1. monoclinic Fe1 H4 Ni1 O4 (space group No. 10): rVV10 net spin moment 0.6 μB/atom
2. NaAgClI (space group R3m), at 2 GPa: r2SCAN calculated VBM–CBM gap 2.5 eV
3. rhombohedral Al1 Ga2 O6 Sc1 (space group No. 148), R-3 order with 100% unlike pairs: r2SCAN (remark: doubtful: it includes the strain energy of another functional's geometry) ΔEf -2.8 eV atom⁻¹
4. SiGe (space group R-3m), -0.5% biaxial strain in the (11-20) plane: PBEsol cell volume per atom 21 Å^3/atom